RbLiCl2 (P4/nmm), neutral Cl interstitial, 32-atom cell by DFT-r2SCAN (remark: doubtful: the result may have an error that comes from the set-up or the analysis) => largest shift of a host atom 2.392 Å
Ni6Ga8Al (0001) surface (R-3), 9.7 Å film by HISS (remark: doubtful: it includes the strain energy of another functional's geometry) => surface energy 1.7 J/m2
Rb2SeCl6 (Fm-3m) by DFT-HSE06 => calculated widest gap near the Fermi level 3.224 eV, calculated gap between filled and empty levels 3.224 eV
trigonal BaSi2 (P-3m1) by AM05 => density of states within about 0.4 eV of the Fermi level 0.322 states/eV per atom
Na2ReI6 (P-31m) by DFT-PBEsol (remark: not the ground state) => magnetic moment 0.3 μB/atom
ilmenite-type ZnTiO3, Rh_Ti center, 1 in 8 by DFT-r2SCAN => lattice constant a 5.086 Å, lattice constant c 13.91 Å, mean distance from the doped site to its 6 nearest neighbours 2.009 Å, change in volume per atom 0.294 %
AcOBr (100) surface (P4/nmm), 4.3 Å film by DFT-HSE06 => surface energy 0.4 J/m2
In2PSb (P1), neutral In_Sb center (site 1 of 2), 32-atom cell by DFT-HSE06 => calculated widest gap near the Fermi level 0.310 eV, calculated gap between filled and empty levels 0.310 eV
HfTaVSi6 (P2), Ga substituting for Si (next to 1 Hf, 5 Si, 1 Ta and 3 V), 1 in 24 by DFT-HSE06 => substitution energy 0.5 eV
FeRh4Si2 (10-11) surface (R-3m), 10.4 Å film by DFT-HSE06 => calculated band gap 0.0 eV
Cs2Ni3Te4 (Fmmm) by PET-OMat-S (machine-learned potential) => lowest optical phonon at the zone centre (negative if imaginary) 32.90 cm⁻¹
Ti2Si2MoC5 (P3m1), Hf_Ti center (site 1 of 2), 1 in 8 by WC (remark: doubtful: it includes the strain energy of another functional's geometry) => substitution energy 0.0 eV
W2Mo3S10 (Cm), sheet, 2 layers by SevenNet-0+D3(BJ) (machine-learned potential) => cleavage energy 0.5 J/m2
AlGaSbAs (Cmmm) by DFT (LDA) (remark: doubtful: it includes the strain energy of another functional's geometry) => energy of mixing from Al2SbAs and Ga2SbAs in the Cmmm structure 10.38 meV/atom
ZnHg3S2Se2 (C2) by DFT-PBEsol => volume 25 Å³/atom
TiCu8 (110) surface (I4/mmm), 10.9 Å film by DFT-PBEsol => density of states within about 0.2 eV of the Fermi level 0.744 states/eV per atom
Ni3CuAl2 (100) surface (Cmmm), 6.9 Å film by DFT-r2SCAN => mean distance to the nearest neighbour 2.435 Å, distance between the film's outermost nuclei 5.233 Å, shortest distance between two atoms 2.390 Å
SrIn2O4 (P21/m) by DFT-PBEsol => median energy of the optical transitions 7.808 eV
TiCoAl4 (010) surface (Amm2), 3.9 Å film by HSE12 => calculated band gap 0.0 eV
BaIrRhP2 (100) surface (I-4m2), 5.9 Å film by BLYP => density of states within about 0.2 eV of the Fermi level 0.512 states/eV per atom
TaPt6Ga (P4/mmm), neutral Ta vacancy, 32-atom cell, from the pure elements by r2SCAN+SOC (remark: doubtful: it includes the strain energy of another functional's geometry) => formation energy 3.1 eV
V3MnIr4 (Cmmm) by DFT-r2SCAN (remark: doubtful) => density of states within about 0.4 eV of the Fermi level 0.706 states/eV per atom, spin polarisation near the Fermi level -23.07 %, largest spin moment on one atom 3.337 μB
MgCd2Zn4S7 (Cm), Cl substituting for S (site 6 of 7), 1 in 14 by DFT-HSE06 => calculated widest gap near the Fermi level 2.294 eV, calculated gap between filled and empty levels 0.000 eV
ScFeAl5 (P4/mmm) by WC => density of states within about 0.4 eV of the Fermi level 0.440 states/eV per atom